Simulation summary

Compound; Space group; System; Functional; Lattice parameter a [angstrom]; Lattice constant c [angstrom]; D_calc [g cm⁻³]; Mean nearest-neighbour distance [angstrom]; Average Nb-site bond length (6 nearest neighbors) [angstrom]
tetragonal Pb3HfNb2O9; No. 123; external pressure of 10 GPa; DFT (PBE); 4.034; 12.13; 9.508; 2.177; 2.013